Simulation summary

[harmonic transition-state theory on rev-vdW-DF2] reaction TiCp2* + H* → Ti(Cp)* + CpH* on Si/Ti-terminated C54-TiSi2(131) (axes a < b < c) (remark: this method missed its lab check on barriers; only an estimate, as no saddle converged): log₁₀(k_−1/s⁻¹), reverse step, per site with θ = 1 for each reacting adsorbate, T = 300 °C = 2.4
[LAK on r2SCAN geometries] Si3Ge (P-4m2) with Be on 6.25% of the Ge sites (7.5×10²⁰ cm⁻³), ordered alloy, periodic array of neutral dopants, at the undoped r2SCAN lattice, no spin-orbit coupling (remark: the same calculation in HSE06 missed its lab check): optical effective mass along c of the undoped host in the rigid-band approximation at the same hole concentration = 0.390 m₀, hole optical effective mass perpendicular to c from the rigid bands of the pristine host at equal carrier density = 0.388 m₀
[DFT-r2SCAN] interstitial Pd in amorphous Ru72B28, relaxed from the largest voids, mean over sites (remark: a learned potential made the glass): QTAIM charge of Pd at the saddle point of the hop with the smallest migration barrier = -0.22 e, Bader volume of Pd at the transition state of the easiest hop = 14.2 Å^3, atomic magnetic moment of Pd at the saddle of the minimum-barrier hop = 0 μB, nearest-neighbor distance of Pd at the saddle point of the lowest-barrier hop = 2.15 Å
[r2SCAN-D4//ωB97X-D3(BJ)] reactant complex (RC) for the ligand-exchange reaction TaF5 + In(CH3)3 → Ta(CH3)F4 + In(CH3)2F in the gas phase, singlet (remark: not checked against measurements): enthalpy relative to the separated reactants at 298 K = -14.2 kJ mol⁻¹